{"compound": "Bi₅SbSe₃Te₆", "space_group": "Cm, No. 8", "system": "isolated sheet, 1-layer", "method": "PET-OMAD-S+D3(BJ) (machine-learned potential)", "cleavage energy [J/m2]": 0.67}
{"compound": "Te₈Ti₃V", "space_group": "R3̄m, No. 166", "system": "isolated sheet, 2L", "method": "r²SCAN+D3(BJ)", "cleavage energy [J/m2]": 0.41}
{"compound": "TaSe₂ (tantalum diselenide)", "space_group": "P6̄m2, No. 187", "system": "isolated sheet, 1-layer", "method": "r²SCAN+D3(BJ)", "cleavage energy [J/m2]": 0.45}
{"compound": "InSe₃", "space_group": "P1, No. 1", "system": "isolated sheet, 2L", "method": "r²SCAN+D3(BJ)-ATM", "cleavage energy [J/m2]": 0.27}
{"compound": "S₄SnZr", "space_group": "C2/m, No. 12", "system": "isolated sheet, 2L", "method": "PET-OMAD-S+D3(BJ) (machine-learned potential)", "cleavage energy [J/m2]": 0.60}
{"compound": "CoI₃", "space_group": "C2/m, No. 12", "system": "isolated sheet, 1-layer", "method": "r²SCAN+rVV10", "cleavage energy [J/m2]": 0.25}
{"compound": "RhTeBr", "space_group": "P21/m", "system": "sheet, 4 layers", "method": "rVV10", "cleavage energy [J/m2]": 0.41}
{"compound": "PbMn2I6", "space_group": "C2/m", "system": "sheet, 1 layer", "method": "rVV10", "cleavage energy [J/m2]": 0.26}